First-principles data

Fe [Im-3m], in shear on (110) along [1-10], other stresses relaxed by DFT-PBEsol => magnetic moment (per 1-atom cell, at 0% shear strain) 2.1 μB, magnetic moment (per 1-atom cell, at 1.4% shear strain) 2.1 μB, magnetic moment (per 1-atom cell, at 3.5% shear strain) 2.1 μB, magnetic moment (per 1-atom cell, at 7% shear strain) 2.1 μB, magnetic moment (per 1-atom cell, at 10.5% shear strain) 2.12 μB, magnetic moment (per 1-atom cell, at 14% shear strain) 2.14 μB
cobalt metal (Co) [P6$_{3}$/mmc], pulled along [2$\bar{1}$$\bar{1}$0] under a steady isostatic pressure of 8 GPa, otherwise free to deform, stress and strain zeroed after pressurization by DFT-PBEsol => magnetic moment (per 2-atom cell, at 0% tensile strain) 3.1 μB, magnetic moment (per 2-atom cell, at 1% tensile strain) 3.1 μB, magnetic moment (per 2-atom cell, at 2.5% tensile strain) 3.11 μB, magnetic moment (per 2-atom cell, at 5% tensile strain) 3.13 μB, magnetic moment (per 2-atom cell, at 6.2% tensile strain) 3.14 μB, magnetic moment (per 2-atom cell, at 7.5% tensile strain) 3.15 μB